DFT results

[Pd(OH)6]²⁻ in aqueous solution (octahedral, singlet) was studied in B3LYP-D4/C-PCM with no outer waters, where its Pd–OH bond length equals 2.009 Å.